PBE+D3(BJ) run on ordered SnS0.5Se1.5 (#6), ultrathin sheet, 1-layer (remark: doubtful) finished: ionization energy = 5.97 eV
r2SCAN run on β-Si3N4 (0001) surface, thickness t = 5.9 Å finished: ionization energy = 6.40 eV